Simulation summary

Calculations on MgPbGe2N4 in Cm with MACE-MPA-0 (machine-learned potential) yield an E_form of -0.10 eV atom⁻¹. Calculations on CdHF in F-43m with PET-MAD-S 1.6 (machine-learned potential) yield an E_form of -0.93 eV atom⁻¹.